Simulation summary

C2CrMo (R-3m, #166), +2% biaxial strain in the (0001) plane / rSCAN / density of states within about 0.2 eV of the Fermi energy: 0.400 states/eV per atom / mean Fermi speed: 3.813 10⁵ m/s / near-EF spin polarization: 6.88 % / max. atomic spin moment ms: 2.437 μ_B / strain-induced change in total energy: 12.12 meV atom⁻¹ / mean biaxial stress (tension positive): 10.23 GPa
Cr2HfN3 (I4/mmm, #139) / DFT (PBE) / density of states within about 0.2 eV of the Fermi energy: 0.364 states/eV per atom / near-EF spin polarization: 26.49 % / max. atomic spin moment ms: 2.397 μ_B
AsBiHg5P2Zn (Amm2, #38) / DFT (PBEsol) (remark: doubtful) / density of states within about 0.2 eV of the Fermi energy: 0.173 states/eV per atom
Ag3Cu3SbSn (Pmm2, #25), at 4 GPa / DFT (PBE) / density of states within about 0.2 eV of the Fermi energy: 0.220 states/eV per atom
BaSrRu2O6 (Imm2) / revTPSS / density of states within about 0.2 eV of the Fermi energy: 0.322 states/eV per atom / near-EF spin polarization: -51.58 % / max. atomic spin moment ms: 1.316 μ_B
CaCu5 (P6/mmm, #191) / PBE+D3(BJ) / density of states within about 0.2 eV of the Fermi energy: 0.421 states/eV per atom
CaGeP2 (P3m1, #156) / r2SCAN meta-GGA (remark: doubtful) / density of states within about 0.2 eV of the Fermi energy: 0.189 states/eV per atom
BiNZr3 (Cmcm, #63) / DFT (PBEsol) / density of states within about 0.2 eV of the Fermi energy: 0.651 states/eV per atom